DFT results

1. Ca-Ag-Al compound Ca2AgAl7 in P-4m2, no. 115: r2SCAN+SOC (remark: doubtful: it includes the strain energy of another functional's geometry) enthalpy of formation -0.3 eV/atom
2. V-Ta compound VTa2 in P-3m1, no. 164: HSE06 (remark: doubtful: it includes the strain energy of another functional's geometry) enthalpy of formation 0.1 eV/atom
3. Ca2La4Sn2AsN in I4/mmm, no. 139: SevenNet-l3i5 (machine-learned potential) enthalpy of formation -0.9 eV/atom
4. YVN2 (yttrium vanadium nitride) in P63/mmc, no. 194: PET-OMat-S (machine-learned potential) enthalpy of formation -1.2 eV/atom
5. Sc3GeTe2 in Immm, no. 71: SCAN (remark: doubtful: it includes the strain energy of another functional's geometry) enthalpy of formation -1.2 eV/atom
6. Ru-Au-Sn compound RuAuSn4 in P4/mmm, no. 123: PET-OMat-S (machine-learned potential) enthalpy of formation -0.1 eV/atom
7. CdIn2SiAs2P2 in Fmm2, no. 42: optB88-vdW (remark: doubtful: it includes the strain energy of another functional's geometry) enthalpy of formation -0.2 eV/atom
8. La-Y-Ag-Zn compound LaYAgZn in F-43m, no. 216: PET-OMat-S (machine-learned potential) enthalpy of formation -0.3 eV/atom
9. TiPS in Immm, no. 71: WC (remark: doubtful: it includes the strain energy of another functional's geometry) enthalpy of formation -1.2 eV/atom
10. NH4At in Imm2, no. 44: PET-MAD-S 1.6 (machine-learned potential) enthalpy of formation -0.5 eV/atom
11. PbSnSSe in R3m, no. 160: SCAN (remark: doubtful: it includes the strain energy of another functional's geometry) enthalpy of formation -0.5 eV/atom
12. Zn4Se3Te in P3m1, no. 156: PBEsol enthalpy of formation -0.6 eV/atom